PET-MAD-S 1.6 (machine-learned potential) gives Zn at the Sn position in intermetallic Ca<sub>3</sub>PtGa<sub>3</sub>Sn<sub>2</sub> (P31m, trigonal) (1 out of 6) an energy of substitution of 0.49 eV.